NiAuIn2 in C2/m; r2SCAN meta-GGA; DOS within ~0.4 eV of E_F: 0.395 states/eV per atom
TaTi2Si3C6 in P3m1; DFT (PBEsol) (remark: doubtful); DOS within ~0.4 eV of E_F: 0.181 states/eV per atom
CoNi in R-3m, neutral v(Ni) defect, supercell of 32 atoms; DFT (PBEsol); DOS within ~0.4 eV of E_F: 1.197 states/eV per atom; spin polarisation in the vicinity of the Fermi level: -68.49 %; total spin moment m_s of the cell: 36.64 μB; maximum local spin moment: 1.762 μB
RuNiAl2 in P4mm, Sn(Al) defect (site 4 of 6), 16.7% Sn substitution; rSCAN; DOS within ~0.4 eV of E_F: 0.390 states/eV per atom
ScTaC2 in R-3m, Nb(Ta) defect, 1 out of 7; DFT (PBE); DOS within ~0.4 eV of E_F: 0.160 states/eV per atom
TiSnS2Se2 in P3m1, neutral v(Se) defect (site 1 of 2), supercell of 24 atoms; rev-vdW-DF2 (remark: doubtful); DOS within ~0.4 eV of E_F: 0.358 states/eV per atom
bcc Nb; r2SCAN meta-GGA; DOS within ~0.4 eV of E_F: 1.352 states/eV per atom
TaMoS3Se in P3m1, neutral S(Ta) defect, supercell of 24 atoms; rev-vdW-DF2; DOS within ~0.4 eV of E_F: 0.156 states/eV per atom